According to r2SCAN meta-GGA, copper substituting for nickel at the coincidence interface of NiAl(110) with body-centered cubic tantalum (110) (area per solute 0.70 nm², surface cell ratio 2:3, relative rotation 0°, residual Ta strain 0.1% / 0.1%) (remark: not checked against measurements; an idealized interface, with no sites tried inside the Ta; the conductor would break within itself first) has a free surface segregation energy, substitutional bulk NiAl reference, solute at the Ta fracture surface, negative for binding of 0.41 eV.